When a C atom (in C7H13HfN2; bonded to 3 H and N; one of 2 alike) of the adsorbed product of the step O-Hf(C5H5)(NMe2)2* + NH3 → O-Hf(C5H5)(NH2)(NMe2)* + HNMe2 (earlier: HfCp(NMe2)3 binds at O-H and loses NMe2 as HNMe2) on α-cristobalite SiO2(101) with 4.9 single silanols per nm² (coverage 0.61 per nm²) is calculated with r²SCAN+rVV10 (remark: the product may have lower forms), the distance from C to its nearest bonded H neighbour is 1.09 Å, the longest C-H bond distance is 1.10 Å, the bonded C–N distance is 1.45 Å and the height z (z = 0 at the top heavy atom of the adsorbate-free surface) is 2.8 Å.